formula  space group  case  theory  remark  calculated G0W0 direct quasiparticle gap [eV]
GeSiO4  R-3  gap: G0W0  G₀W₀@r2SCAN  -  9.10
K2Ga2Sb2O7  P-3  gap: G0W0  G₀W₀@r2SCAN  -  5.74
Na4SnW3O12  Cc, no. 9  gap: G0W0  G₀W₀@r2SCAN  -  5.64
P8O17  Pm, no. 6  gap: G0W0  G₀W₀@r2SCAN  -  5.96
Li24(PO3)(PO4)7  Cm, no. 8  gap: G0W0  G₀W₀@r2SCAN  may be a smaller cell's indirect gap  8.11
K3PO2S2  Pnma  gap: G0W0  G₀W₀@r2SCAN  -  6.18
Na2HfSe3  P-31m, no. 162  gap: G0W0  G₀W₀@r2SCAN  -  3.19
K2Si2O5  R32, no. 155  gap: G0W0  G₀W₀@r2SCAN  -  7.78
Na2WO4  C2/c, no. 15  gap: G0W0  G₀W₀@r2SCAN  -  6.41
RbGe3TaO9  P-6c2, no. 188  gap: G0W0  G₀W₀@r2SCAN  -  6.70
PNO4  P2_1/c, no. 14  gap: G0W0  G₀W₀@r2SCAN  -  5.14